Calculated properties

DD-r2SCANH with spin-orbit coupling predicts that LiAgGa₂S₄ (I4̄) has a calculated bandgap energy of 3.83 eV.